amorphous (HfO2)0.889(La2O3)0.111 | r2SCAN (remark: a learned potential made the glass) | static dielectric constant 21.2
amorphous (Ta2O5)0.75(La2O3)0.25 | r2SCAN (remark: a learned potential made the glass) | static dielectric constant 22.1
amorphous Al0.39Hf0.33Zr0.28O1.673N0.088 | r2SCAN (remark: a learned potential made the glass) | static dielectric constant 16.7
amorphous Al50Si30Li20 oxide | r2SCAN (remark: a learned potential made the glass) | static dielectric constant 6.75
amorphous (In2O3)0.396(SiO2)0.299(SnO2)0.209(Ga2O3)0.097 | r2SCAN (remark: a learned potential made the glass) | static dielectric constant 12.4
amorphous Ca38B37Si25 oxide | r2SCAN (remark: a learned potential made the glass) | static dielectric constant 7.10
amorphous (ZrO2)0.6(SiO2)0.3(TiO2)0.1 | r2SCAN (remark: a learned potential made the glass) | static dielectric constant 15.6
amorphous Ge11As40Te49 (at.%) | r2SCAN (remark: a learned potential made the glass) | static dielectric constant 19.7
amorphous Ta87La13 oxide | r2SCAN (remark: a learned potential made the glass) | static dielectric constant 18.4
amorphous Sb9As7Se84 | r2SCAN (remark: a learned potential made the glass) | static dielectric constant 11.0
amorphous (SiO2)0.765(Al2O3)0.235 | r2SCAN (remark: a learned potential made the glass) | static dielectric constant 4.98
amorphous Ge37As28Sb5Te30 (at.%) | r2SCAN (remark: a learned potential made the glass) | static dielectric constant 28.0
amorphous (Al2O3)0.55(SiO2)0.248(BaO)0.124(SrO)0.078 | r2SCAN (remark: a learned potential made the glass) | static dielectric constant 8.28
amorphous (SnO2)0.693(In2O3)0.307 | r2SCAN (remark: a learned potential made the glass) | static dielectric constant 14.8
amorphous (HfO2)0.832(La2O3)0.081(ZrO2)0.086 | r2SCAN (remark: a learned potential made the glass) | static dielectric constant 19.4
amorphous (HfO2)0.671(Ta2O5)0.155(Al2O3)0.087(SiO2)0.087 | r2SCAN (remark: a learned potential made the glass) | static dielectric constant 16.0
amorphous Si32Sb30Te38 (at.%) | r2SCAN (remark: a learned potential made the glass) | static dielectric constant 23.3
amorphous (HfO2)0.375(SiO2)0.375(Ta2O5)0.15(Nb2O5)0.1 | r2SCAN (remark: a learned potential made the glass) | static dielectric constant 14.1
amorphous Zr0.91Hf0.09O0.8N0.8 | r2SCAN (remark: a learned potential made the glass) | static dielectric constant 29.9
amorphous (Ta2O5)0.42(Nb2O5)0.261(HfO2)0.319 | r2SCAN (remark: a learned potential made the glass) | static dielectric constant 19.3
amorphous (ZnO)0.537(Ga2O3)0.25(SnO2)0.212 | r2SCAN (remark: a learned potential made the glass) | static dielectric constant 12.5
amorphous (ZnO)0.78(In2O3)0.183(Ga2O3)0.037 | r2SCAN (remark: a learned potential made the glass) | static dielectric constant 13.2
amorphous Ge17Si42Se41 (at.%) | r2SCAN (remark: a learned potential made the glass) | static dielectric constant 11.6
amorphous (Ga2O3)0.278(ZnO)0.496(In2O3)0.226 | r2SCAN (remark: a learned potential made the glass) | static dielectric constant 13.1
amorphous In46Sn31Si17Ge6 oxide | r2SCAN (remark: a learned potential made the glass) | static dielectric constant 13.0
amorphous Nb28Hf22Te50 oxide | r2SCAN (remark: a learned potential made the glass) | static dielectric constant 20.4
amorphous (TiO2)0.1(TeO2)0.9 | r2SCAN (remark: a learned potential made the glass) | static dielectric constant 21.3
amorphous Ta74Si14La12 oxide | r2SCAN (remark: a learned potential made the glass) | static dielectric constant 16.9
amorphous Si35Se65 | r2SCAN (remark: a learned potential made the glass) | static dielectric constant 6.08
amorphous (ZnO)0.844(In2O3)0.156 | r2SCAN (remark: a learned potential made the glass) | static dielectric constant 13.5
amorphous Hf50Si30La20 oxide | r2SCAN (remark: a learned potential made the glass) | static dielectric constant 14.9
amorphous Si58P20La12Ca10 oxide | r2SCAN (remark: a learned potential made the glass) | static dielectric constant 6.77